TaMn<sub>4</sub>PtC<sub>2</sub> (Immm) by mBEEF -> electronic DOS in a window of about ±0.2 eV centered on the Fermi energy 0.504 states/eV per atom, spin polarization P close to the Fermi level -26.55 %, largest atomic spin magnetic moment 1.504 μ_B
Tl<sub>2</sub>RhF<sub>6</sub> (Fm-3m), uniaxial strain ∥ [110]: -3% by hybrid DFT (HSE06) -> net magnetic moment μ 0.11 μ_B/atom
Na<sub>2</sub>LiWO<sub>3</sub>Cl<sub>3</sub> (R3) by DFT (LDA) (remark: doubtful: it includes the strain energy of another functional's geometry) -> formation enthalpy -2.14 eV/atom
C5H10CdN4O4S2 (P212121) by CHGNet 0.3.0+D3(BJ) (machine-learned potential) -> mean atomic volume 10.9 Å^3/atom
Fe<sub>3</sub>Co<sub>4</sub>Pd (Pm), under biaxial strain of +1.5% in the (001) plane by EAM (force field) -> mean atomic volume 11.8 Å^3/atom
ZrPt<sub>2</sub>S<sub>6</sub> (C2/m), uniaxial strain ∥ [010]: -1% by CAM-B3LYP -> calculated band-gap energy 4.73 eV
Ca<sub>4</sub>BiTe<sub>2</sub>Br (Cmme) by DFT (r2SCAN) -> calculated band-gap energy 0.67 eV
CdHg<sub>3</sub>STe<sub>3</sub> (Amm2), under biaxial strain of -1% in the (001) plane by MACE-MPA-0 (machine-learned potential) -> strain-induced change in total energy 0.803 meV/atom, direction-averaged in-plane stress σ<sub>ip</sub> (positive for tension) -0.376 GPa